Relaxed structures from a DFT study of these cases:
- B on Si's site with added H near the interface of SiO2 on Si(001) (model 2)
- B on Si's site near the interface of SiO2 on Si(001) (model 2)

They can include metastable forms and reference structures, such as a clean host or a free molecule. Learned potentials proposed many of the starting structures, and made any amorphous part.

A periodic cell (BH7O84Si166), relaxed in r2SCAN:
258
Lattice="12.1738 0 0 0 12.1738 0 0.0833 -0.0539 29.9199" pbc="T T T"
H 12.153 8.187 0.071
Si 9.092 6.955 0.208
Si 7.039 10.749 0.547
Si 4.121 5.25 0.673
O 7.879 7.944 0.662
Si 0.943 0.407 0.828
O 8.625 5.585 0.936
H 3.539 1.23 1.125
Si 10.083 3.007 1.094
O 3.877 6.802 1.062
Si 11.188 7.761 1.1
Si 4.922 1.766 1.224
Si 0.043 4.096 1.224
O 2.045 11.417 1.163
Si 10.915 11.647 1.274
Si 7.344 8.843 1.946
O 3 9.101 1.904
Si 6.164 0.063 2.215
Si 8.761 4.589 2.229
Si 1.147 2.334 2.309
Si 4.746 3.761 2.38
Si 3.558 7.649 2.421
Si 9.929 1.157 2.499
Si 12.07 6.066 2.469
Si 11.014 9.659 2.481
Si 2.524 10.565 2.474
Si 6.768 4.255 3.522
Si 5.613 7.997 3.501
Si 9.058 9.179 3.641
Si 4.369 11.514 3.614
Si 7.934 0.665 3.655
Si 2.968 3.004 3.697
Si 1.813 6.671 3.709
Si 10.293 5.452 3.831
Si 11.662 1.812 3.889
Si 0.651 10.226 3.857
Si 6.186 6.116 4.867
Si 3.687 1.164 4.999
Si 7.303 2.479 5.017
Si 4.979 9.73 4.996
Si 8.51 10.991 5.027
Si 2.397 4.841 5.067
Si 9.68 7.338 5.073
Si 10.986 3.653 5.174
Si 1.234 8.414 5.181
Si 0.069 12.118 5.16
Si 4.36 5.426 6.26
Si 5.47 1.848 6.393
Si 9.12 3.025 6.437
Si 7.88 6.694 6.413
Si 3.122 9.146 6.363
Si 6.721 10.368 6.417
Si 10.35 11.536 6.418
Si 1.91 0.583 6.461
Si 0.629 4.253 6.517
Si 11.542 7.865 6.488
Si 3.965 7.346 7.556
Si 6.1 0.017 7.753
Si 9.746 1.184 7.777
Si 1.284 2.419 7.839
Si 4.828 3.662 7.79
Si 8.482 4.853 7.776
Si 7.314 8.535 7.77
Si 10.953 9.72 7.795
Si 2.498 10.922 7.796
Si 12.124 6.034 7.884
H 2.679 6.876 8.345
Si 7.926 0.581 9.124
Si 11.595 1.757 9.13
Si 6.672 4.244 9.137
Si 9.129 9.109 9.141
Si 0.643 10.279 9.125
Si 4.289 11.612 9.138
Si 10.282 5.413 9.184
Si 5.525 7.935 9.177
Si 2.983 3.229 9.276
Si 1.634 6.386 9.517
Si 3.653 1.27 10.49
Si 7.302 2.389 10.479
Si 11.009 3.586 10.494
B 2.435 4.821 10.505
Si 6.016 6.055 10.504
Si 9.697 7.287 10.505
Si 4.848 9.78 10.503
Si 8.527 10.936 10.5
Si 0.042 12.1 10.518
Si 1.209 8.481 10.556
Si 0.782 4.28 11.675
Si 4.058 5.403 11.683
Si 9.148 2.956 11.817
Si 1.874 0.56 11.881
Si 5.484 1.79 11.872
Si 7.86 6.703 11.854
Si 11.509 7.911 11.89
Si 3.038 9.159 11.889
Si 6.691 10.357 11.85
Si 10.37 11.488 11.875
Si 1.258 2.458 13.108
Si 4.862 3.677 13.124
Si 8.497 4.81 13.09
Si 12.153 6.015 13.092
Si 3.672 7.267 13.101
Si 9.714 1.124 13.211
Si 7.337 8.581 13.222
Si 10.966 9.71 13.339
Si 6.03 12.12 13.264
Si 2.428 10.933 13.352
Si 11.606 1.804 14.428
Si 10.288 5.409 14.438
Si 1.792 6.727 14.371
Si 3.084 3.02 14.489
Si 6.711 4.258 14.491
Si 5.496 7.917 14.486
Si 7.868 0.504 14.596
Si 9.122 9.151 14.71
Si 0.595 10.336 14.769
Si 4.266 11.483 14.751
Si 2.538 4.964 15.68
Si 7.381 2.44 15.828
Si 10.964 3.59 15.77
Si 6.351 6.178 15.8
Si 9.409 7.091 15.856
Si 12.148 0.148 16
Si 3.663 1.268 15.957
Si 1.152 8.333 15.97
Si 4.849 9.536 16.096
Si 8.478 10.971 16.159
O 7.874 6.619 16.411
Si 0.608 4.466 16.942
Si 4.22 6.01 17.022
Si 11.483 7.268 17.128
Si 10.096 0.27 17.238
Si 5.562 1.973 17.189
Si 9.334 2.598 17.17
Si 1.79 0.894 17.338
Si 3.206 8.2 17.284
Si 6.735 9.93 17.533
O 12.124 5.836 17.599
O 5.31 3.305 18.09
O 6.043 0.826 18.228
H 2.15 11.932 18.224
Si 1.452 2.981 18.503
O 11.33 8.061 18.532
O 9.12 3.363 18.634
Si 4.261 4.381 18.696
O 3.004 8.517 18.89
O 2.88 3.589 19.032
Si 6.019 11.59 19.004
O 9.905 10.154 19.168
Si 7.273 8.374 19.347
O 8.83 7.838 19.431
Si 10.487 11.648 19.397
O 6.255 7.097 19.491
Si 10.24 8.634 19.553
O 4.525 11.382 19.612
O 0.465 2.903 19.788
O 12.056 11.667 19.859
O 4.864 4.92 20.098
Si 8.892 3.2 20.234
O 7.064 11.679 20.247
O 7.88 1.97 20.496
Si 2.943 8.325 20.499
Si 5.375 6.348 20.649
H 7.04 9.188 20.562
O 9.643 0.063 20.653
O 2.324 0.027 20.801
O 1.444 7.912 20.944
Si 8.11 0.458 21.017
O 10.302 2.877 20.953
O 8.237 4.493 20.966
O 4.073 7.26 20.994
O 10.972 8.655 20.985
Si 3.654 11.275 20.965
Si 11.886 2.735 21.197
O 3.252 9.736 21.208
Si 0.748 12.09 21.176
Si 12.199 7.9 21.724
O 0.152 1.292 21.777
O 11.725 6.359 21.8
O 6.306 5.986 21.936
O 4.555 11.73 22.221
O 0.124 3.834 22.291
Si 7.344 4.784 22.302
O 0.661 10.957 22.3
H 7.92 0.337 22.465
O 6.597 3.409 22.756
Si 12.02 5.272 22.945
O 0.119 8.612 23.189
O 8.259 5.225 23.572
Si 12.23 10.189 23.567
O 1.166 5.768 23.714
Si 4.6 0.01 23.765
O 4.969 1.575 23.761
O 10.72 10.737 23.797
O 10.828 5.293 24.019
Si 6.122 2.637 24.101
O 3.145 11.911 24.422
Si 9.432 4.788 24.608
O 5.714 11.393 24.616
O 9.55 3.173 24.726
O 7.337 1.842 24.838
O 8.213 10.643 24.772
O 0.973 10.477 24.88
O 3.251 5.218 25.024
O 5.627 6.35 24.968
O 6.332 8.878 24.957
Si 9.734 11.093 25.029
O 5.503 3.74 25.096
O 9.678 0.536 25.234
Si 1.664 5.396 25.189
Si 6.732 10.393 25.346
Si 8.843 1.912 25.443
Si 4.758 5.096 25.509
Si 2.395 10.97 25.492
O 0.99 3.969 25.613
Si 6.062 7.602 25.891
O 3.328 9.705 25.88
O 9.207 5.46 26.069
O 1.286 6.615 26.194
O 10.308 10.179 26.233
O 2.931 2.444 26.561
O 7.394 7.253 26.738
O 0.467 1.551 26.827
Si 1.396 2.903 26.771
O 4.869 7.907 26.939
O 2.159 11.744 26.89
O 8.783 2.229 27.026
O 6.675 10.544 26.978
O 4.744 5.16 27.127
H 3.644 2.649 27.175
Si 8.294 6.027 27.278
Si 3.741 8.997 27.287
O 12.024 8.498 27.498
Si 1.1 7.428 27.585
Si 11.135 9.871 27.576
Si 0.914 0.224 27.679
O 7.322 4.816 27.77
O 2.433 8.296 27.927
O 12.014 11.206 27.859
O 5.451 2.918 28.084
O 1.164 3.688 28.15
Si 5.788 4.511 28.16
O 5.515 0.295 28.276
O 4.424 10.055 28.321
Si 5.841 10.867 28.359
O 9.296 0.148 28.501
Si 8.891 1.717 28.539
O 9.177 6.589 28.522
O 0.931 6.276 28.733
O 10.016 9.782 28.772
Si 5.879 1.676 29.048
O 1.286 0.733 29.177
O 7.473 1.818 29.304
Si 1.327 4.787 29.3
O 9.897 2.64 29.404
O 5.509 5.124 29.621
Si 9.404 11.091 29.591
O 2.898 4.724 29.755

A periodic cell (BH7O84Si166, charge -1, net moment 1 μB), relaxed in r2SCAN:
258
Lattice="12.1738 0 0 0 12.1738 0 0.0833 -0.0539 29.9199" pbc="T T T"
H 12.109 8.158 0.052
Si 9.066 6.926 0.219
Si 7.035 10.727 0.552
Si 4.112 5.231 0.68
O 7.848 7.903 0.685
Si 0.943 0.392 0.827
O 8.613 5.538 0.916
H 3.532 1.218 1.116
Si 10.066 2.993 1.098
O 3.866 6.781 1.069
Si 11.161 7.731 1.096
O 2.055 11.406 1.146
Si 4.918 1.742 1.235
Si 0.029 4.082 1.229
Si 10.921 11.62 1.26
O 2.992 9.082 1.885
Si 7.322 8.821 1.964
Si 6.147 0.028 2.227
Si 8.737 4.574 2.242
Si 1.138 2.319 2.308
Si 4.741 3.743 2.382
Si 3.544 7.634 2.428
Si 9.934 1.128 2.478
Si 12.061 6.052 2.473
Si 10.993 9.63 2.466
Si 2.515 10.543 2.462
Si 6.744 4.265 3.543
Si 5.588 7.986 3.523
Si 7.946 0.639 3.63
Si 9.043 9.165 3.642
Si 4.349 11.469 3.634
Si 2.96 2.99 3.692
Si 1.8 6.66 3.719
Si 10.277 5.445 3.83
Si 0.634 10.191 3.827
Si 11.649 1.798 3.885
Si 6.127 6.114 4.912
Si 3.681 1.146 4.982
Si 7.329 2.457 4.976
Si 4.928 9.686 5.048
Si 8.496 10.979 5.027
Si 2.396 4.823 5.07
Si 9.66 7.329 5.074
Si 0.045 12.074 5.118
Si 10.978 3.646 5.171
Si 1.222 8.412 5.185
Si 5.508 1.807 6.335
Si 4.287 5.479 6.335
Si 1.89 0.528 6.405
Si 9.114 3.025 6.433
Si 7.86 6.691 6.415
Si 3.091 9.048 6.448
Si 6.707 10.346 6.415
Si 10.339 11.528 6.414
Si 0.618 4.272 6.51
Si 11.528 7.858 6.478
Si 6.098 0.002 7.745
Si 1.227 2.355 7.734
Si 4.925 3.635 7.683
Si 9.748 1.19 7.772
Si 8.498 4.864 7.78
Si 3.634 7.222 7.821
Si 7.277 8.517 7.778
Si 10.941 9.717 7.794
Si 2.481 10.902 7.784
Si 12.193 6.076 7.894
Si 3.159 2.778 8.931
Si 7.925 0.582 9.115
Si 11.587 1.794 9.137
Si 6.68 4.251 9.141
Si 5.461 7.889 9.134
Si 9.105 9.114 9.132
Si 0.619 10.327 9.128
Si 4.301 11.538 9.125
Si 10.32 5.457 9.161
Si 1.862 6.601 9.312
H 2.679 4.139 9.898
Si 3.694 1.153 10.505
Si 7.311 2.397 10.469
Si 11.023 3.642 10.488
Si 6.01 6.071 10.498
Si 9.7 7.308 10.499
Si 1.214 8.528 10.515
Si 4.865 9.725 10.495
Si 8.524 10.944 10.493
Si 12.2 12.141 10.514
B 2.343 5.143 10.664
Si 0.754 4.386 11.711
Si 4.062 5.496 11.732
Si 9.156 2.987 11.803
Si 7.859 6.721 11.842
Si 6.686 10.371 11.84
Si 1.856 0.596 11.883
Si 5.492 1.82 11.87
Si 11.524 7.95 11.863
Si 3.025 9.2 11.876
Si 10.361 11.517 11.871
Si 1.256 2.52 13.085
Si 4.846 3.713 13.117
Si 8.49 4.835 13.086
Si 12.119 6.08 13.124
Si 3.671 7.341 13.135
Si 9.712 1.156 13.202
Si 7.339 8.603 13.216
Si 10.968 9.735 13.325
Si 2.424 10.967 13.347
Si 6.029 12.142 13.255
Si 11.611 1.839 14.41
Si 1.783 6.768 14.382
Si 3.076 3.051 14.483
Si 6.701 4.286 14.486
Si 10.261 5.447 14.455
Si 5.501 7.968 14.502
Si 7.866 0.535 14.588
Si 9.124 9.173 14.701
Si 4.263 11.518 14.746
Si 0.592 10.364 14.762
Si 2.53 4.995 15.675
Si 7.373 2.467 15.827
Si 10.959 3.618 15.761
Si 6.341 6.212 15.8
Si 9.389 7.12 15.869
Si 12.147 0.181 15.985
Si 3.66 1.302 15.951
Si 1.144 8.37 15.983
Si 4.85 9.579 16.107
Si 8.481 10.998 16.147
O 7.853 6.658 16.435
Si 0.601 4.494 16.934
Si 4.21 6.041 17.017
Si 11.475 7.295 17.131
Si 10.098 0.297 17.226
Si 5.554 2.001 17.189
Si 9.332 2.623 17.161
Si 1.788 0.924 17.328
Si 3.203 8.234 17.285
Si 6.738 9.967 17.534
O 12.118 5.861 17.598
O 5.304 3.338 18.087
O 6.02 0.86 18.245
H 2.145 11.966 18.222
Si 1.448 3.009 18.492
O 11.322 8.069 18.549
O 9.12 3.389 18.631
Si 4.252 4.413 18.688
O 3.006 8.539 18.898
O 2.873 3.618 19.032
Si 6.016 11.617 19.007
O 9.907 10.176 19.168
Si 7.262 8.408 19.349
O 8.818 7.869 19.447
Si 10.488 11.672 19.382
O 6.248 7.127 19.5
Si 10.233 8.656 19.559
O 4.524 11.386 19.618
O 0.464 2.925 19.784
O 12.057 11.686 19.855
O 4.856 4.944 20.096
Si 8.892 3.223 20.227
O 7.054 11.709 20.258
O 7.88 1.995 20.494
Si 2.937 8.34 20.502
O 9.643 0.088 20.64
H 7.023 9.218 20.566
Si 5.369 6.369 20.651
O 2.324 0.043 20.806
O 1.437 7.92 20.943
Si 8.114 0.483 21.013
O 10.3 2.901 20.951
O 8.233 4.513 20.967
O 4.067 7.279 21.006
O 10.963 8.676 20.994
Si 3.65 11.285 20.967
Si 11.884 2.754 21.19
O 3.235 9.75 21.219
Si 0.745 12.109 21.171
Si 12.192 7.915 21.723
O 0.149 1.311 21.772
O 11.714 6.376 21.805
O 6.299 5.999 21.938
O 4.554 11.732 22.224
O 0.121 3.85 22.288
Si 7.335 4.794 22.3
O 0.653 10.977 22.297
H 7.937 0.365 22.464
O 6.589 3.417 22.75
Si 12.01 5.285 22.946
O 0.121 8.626 23.188
O 8.248 5.226 23.575
Si 12.225 10.204 23.562
O 1.154 5.779 23.719
Si 4.601 0.01 23.767
O 4.968 1.576 23.758
O 10.713 10.744 23.788
O 10.815 5.298 24.018
Si 6.119 2.641 24.095
O 3.146 11.914 24.424
Si 9.423 4.788 24.61
O 5.713 11.392 24.618
O 9.547 3.173 24.726
O 7.335 1.846 24.83
O 8.207 10.636 24.77
O 0.966 10.493 24.875
O 3.24 5.208 25.014
O 5.61 6.346 24.963
O 6.322 8.874 24.952
Si 9.728 11.091 25.024
O 5.498 3.74 25.092
O 9.669 0.534 25.229
Si 1.655 5.393 25.191
Si 6.727 10.387 25.348
Si 8.838 1.911 25.443
Si 4.746 5.09 25.508
Si 2.39 10.975 25.494
O 0.979 3.966 25.607
Si 6.048 7.598 25.886
O 3.315 9.703 25.878
O 9.197 5.456 26.071
O 1.285 6.61 26.198
O 10.31 10.172 26.219
O 2.922 2.454 26.556
O 7.379 7.244 26.73
O 0.46 1.547 26.822
Si 1.385 2.903 26.771
O 4.853 7.902 26.931
O 2.157 11.748 26.89
O 8.778 2.223 27.024
O 6.671 10.532 26.978
O 4.726 5.149 27.124
H 3.629 2.634 27.186
Si 8.275 6.017 27.279
Si 3.731 8.996 27.287
O 12.018 8.491 27.49
Si 1.094 7.421 27.591
Si 11.128 9.864 27.57
Si 0.907 0.221 27.679
O 7.3 4.804 27.754
O 12.009 11.199 27.845
O 2.424 8.296 27.928
O 5.43 2.905 28.089
O 1.148 3.687 28.146
Si 5.768 4.497 28.16
O 5.516 0.285 28.271
O 4.42 10.052 28.316
Si 5.842 10.857 28.366
O 9.283 0.142 28.498
Si 8.883 1.712 28.54
O 9.148 6.581 28.524
O 0.929 6.268 28.733
O 10.001 9.776 28.753
Si 5.868 1.664 29.056
O 1.279 0.729 29.173
O 7.463 1.82 29.298
Si 1.316 4.776 29.309
O 9.887 2.639 29.4
O 5.495 5.117 29.617
Si 9.396 11.082 29.59
O 2.89 4.709 29.752

A periodic cell (BH7O84Si166, charge -1, net moment 1 μB), relaxed in r2SCAN:
258
Lattice="12.1738 0 0 0 12.1738 0 0.0833 -0.0539 29.9199" pbc="T T T"
H 12.113 8.186 0.061
Si 9.062 6.962 0.216
Si 7.015 10.761 0.541
O 7.845 7.955 0.648
Si 4.099 5.26 0.674
Si 0.925 0.421 0.824
O 8.59 5.593 0.939
H 3.521 1.248 1.109
Si 10.051 3.02 1.099
O 3.848 6.813 1.054
Si 11.158 7.768 1.104
O 2.032 11.431 1.143
Si 4.904 1.78 1.219
Si 0.016 4.107 1.229
Si 10.895 11.659 1.265
Si 7.302 8.853 1.936
O 2.98 9.114 1.887
Si 6.14 0.075 2.212
Si 8.727 4.602 2.241
Si 1.128 2.345 2.307
Si 4.729 3.774 2.378
Si 3.533 7.662 2.418
Si 9.909 1.165 2.497
Si 12.049 6.078 2.473
Si 10.986 9.673 2.476
Si 2.506 10.578 2.461
Si 6.732 4.282 3.545
Si 5.583 8.004 3.506
Si 9.01 9.201 3.61
Si 4.35 11.519 3.612
Si 7.913 0.676 3.653
Si 2.951 3.016 3.692
Si 1.792 6.686 3.71
Si 10.266 5.466 3.829
Si 0.633 10.242 3.841
Si 11.641 1.822 3.886
Si 6.116 6.129 4.907
Si 3.673 1.176 4.991
Si 7.284 2.491 5.015
Si 9.616 7.367 5.028
Si 4.943 9.735 4.998
Si 8.483 10.999 5.022
Si 2.384 4.848 5.064
Si 10.969 3.664 5.171
Si 1.216 8.44 5.172
Si 0.056 12.127 5.156
Si 4.285 5.466 6.331
Si 5.458 1.85 6.391
Si 9.106 3.038 6.434
Si 7.851 6.704 6.407
Si 11.481 7.9 6.413
Si 3.105 9.117 6.385
Si 6.698 10.361 6.41
Si 10.33 11.544 6.409
Si 1.901 0.599 6.457
Si 0.619 4.264 6.506
Si 6.089 0.011 7.747
Si 3.692 7.301 7.713
Si 9.737 1.197 7.768
Si 1.29 2.437 7.842
Si 4.826 3.66 7.789
Si 8.499 4.874 7.776
Si 12.097 6.101 7.782
Si 7.265 8.524 7.775
Si 10.933 9.728 7.782
Si 2.482 10.925 7.778
Si 1.736 6.966 8.931
Si 7.921 0.579 9.115
Si 11.585 1.794 9.116
Si 6.684 4.243 9.128
Si 5.457 7.89 9.146
Si 9.102 9.112 9.123
Si 0.612 10.352 9.113
Si 4.291 11.563 9.129
Si 10.323 5.449 9.168
Si 3.033 3.133 9.298
H 2.227 5.592 9.879
Si 3.676 1.197 10.496
Si 7.312 2.387 10.471
Si 11.032 3.617 10.481
Si 6.022 6.047 10.495
Si 9.704 7.302 10.489
Si 1.197 8.575 10.52
Si 4.864 9.738 10.491
Si 8.527 10.935 10.489
Si 12.197 12.152 10.509
B 2.541 4.595 10.648
Si 0.813 4.23 11.695
Si 4.122 5.336 11.729
Si 9.168 2.958 11.799
Si 7.872 6.695 11.836
Si 6.697 10.342 11.839
Si 1.875 0.54 11.881
Si 5.502 1.768 11.871
Si 11.537 7.902 11.854
Si 3.046 9.145 11.872
Si 10.371 11.489 11.864
Si 1.263 2.425 13.127
Si 8.512 4.804 13.079
Si 12.182 6.003 13.062
Si 3.678 7.242 13.081
Si 9.722 1.121 13.203
Si 4.903 3.636 13.163
Si 7.348 8.568 13.209
Si 10.983 9.697 13.312
Si 2.434 10.91 13.345
Si 6.043 12.101 13.26
Si 11.613 1.776 14.437
Si 10.311 5.403 14.416
Si 1.805 6.712 14.361
Si 3.095 2.998 14.497
Si 6.748 4.238 14.505
Si 5.503 7.902 14.469
Si 7.879 0.496 14.589
Si 9.139 9.139 14.691
Si 4.272 11.471 14.743
Si 0.601 10.318 14.761
Si 2.549 4.95 15.674
Si 7.402 2.424 15.839
Si 10.976 3.581 15.758
Si 6.367 6.17 15.789
Si 9.426 7.081 15.839
Si 12.156 0.122 16.006
Si 3.674 1.25 15.965
Si 1.161 8.316 15.961
Si 4.857 9.521 16.084
Si 8.495 10.959 16.146
O 7.889 6.619 16.402
Si 0.617 4.457 16.934
Si 4.232 6 17.012
Si 11.493 7.255 17.119
Si 10.106 0.259 17.236
Si 5.574 1.96 17.19
Si 9.354 2.587 17.169
Si 1.798 0.879 17.341
Si 3.213 8.189 17.275
Si 6.745 9.923 17.52
O 12.132 5.824 17.6
O 5.318 3.293 18.093
O 6.056 0.82 18.24
H 2.152 11.922 18.238
Si 1.459 2.973 18.496
O 11.334 8.049 18.526
O 9.135 3.353 18.637
Si 4.267 4.374 18.685
O 3.005 8.507 18.885
O 2.887 3.581 19.029
Si 6.031 11.578 19.001
O 9.911 10.147 19.166
Si 7.277 8.37 19.335
O 8.834 7.831 19.431
Si 10.491 11.642 19.392
O 6.26 7.091 19.482
Si 10.245 8.625 19.543
O 4.536 11.37 19.613
O 0.474 2.909 19.789
O 12.061 11.663 19.86
O 4.867 4.914 20.092
Si 8.901 3.19 20.233
O 7.071 11.667 20.25
O 7.89 1.961 20.5
Si 2.946 8.318 20.491
Si 5.378 6.342 20.637
H 7.041 9.179 20.555
O 9.651 0.052 20.656
O 2.33 0.02 20.8
O 1.449 7.903 20.948
Si 8.118 0.447 21.017
O 10.309 2.87 20.958
O 8.243 4.484 20.965
O 4.078 7.255 20.989
O 10.977 8.653 20.977
Si 3.66 11.266 20.961
Si 11.894 2.735 21.195
O 3.252 9.729 21.204
Si 0.754 12.089 21.172
Si 12.2 7.898 21.72
O 0.166 1.293 21.775
O 11.719 6.359 21.799
O 6.309 5.983 21.926
O 4.555 11.722 22.221
O 0.124 3.835 22.294
Si 7.344 4.78 22.294
O 0.661 10.959 22.299
H 7.927 0.329 22.465
O 6.595 3.407 22.749
Si 12.013 5.273 22.945
O 0.114 8.614 23.184
O 8.253 5.226 23.568
Si 12.223 10.192 23.563
O 1.155 5.779 23.714
Si 4.594 0.011 23.762
O 4.962 1.578 23.752
O 10.712 10.739 23.789
O 10.819 5.294 24.019
Si 6.114 2.641 24.095
O 3.137 11.917 24.417
Si 9.423 4.79 24.608
O 5.706 11.4 24.616
O 9.541 3.175 24.72
O 7.326 1.847 24.837
O 8.204 10.647 24.766
O 0.963 10.483 24.876
O 3.241 5.229 25.013
O 5.617 6.358 24.96
O 6.324 8.884 24.955
Si 9.726 11.096 25.023
O 5.49 3.748 25.081
O 9.668 0.539 25.225
Si 1.655 5.407 25.189
Si 6.724 10.399 25.347
Si 8.834 1.915 25.441
Si 4.748 5.104 25.501
Si 2.384 10.978 25.49
O 0.982 3.98 25.61
Si 6.051 7.608 25.888
O 3.316 9.712 25.876
O 9.193 5.461 26.068
O 1.279 6.627 26.193
O 10.3 10.181 26.224
O 2.92 2.466 26.567
O 7.384 7.256 26.732
O 0.457 1.561 26.816
Si 1.382 2.917 26.775
O 4.856 7.915 26.933
O 2.147 11.757 26.884
O 8.779 2.237 27.02
O 6.667 10.553 26.976
O 4.729 5.17 27.116
H 3.629 2.657 27.192
Si 8.279 6.029 27.28
Si 3.73 9.007 27.285
O 12.015 8.509 27.492
Si 1.089 7.437 27.588
Si 11.122 9.88 27.573
Si 0.901 0.236 27.674
O 7.301 4.82 27.762
O 12.001 11.217 27.844
O 2.423 8.306 27.924
O 5.425 2.929 28.077
O 1.136 3.7 28.149
Si 5.766 4.52 28.159
O 5.494 0.31 28.256
O 4.414 10.068 28.312
Si 5.83 10.884 28.358
O 9.274 0.155 28.491
Si 8.874 1.725 28.537
O 9.157 6.59 28.525
O 0.918 6.285 28.729
O 9.999 9.794 28.762
Si 5.855 1.686 29.043
O 1.268 0.748 29.168
O 7.45 1.832 29.287
Si 1.305 4.794 29.308
O 9.875 2.649 29.404
O 5.484 5.14 29.613
Si 9.382 11.101 29.589
O 2.88 4.729 29.748
